According to HSE06, Tl3La3ZrS8 (R-3m) has a computed VBM–CBM gap of 1.9 eV.

At the r2SCAN level, BaAlSn (P63/mmc) shows a ratio of absorption cross-section to particle volume for a small sphere suspended in water at wavelengths of 400 to 700 nm of 12 μm²/μm³ and a ratio of absorption cross-section to particle volume for a small sphere suspended in water at wavelengths of 700 to 1350 nm of 5.9 μm²/μm³.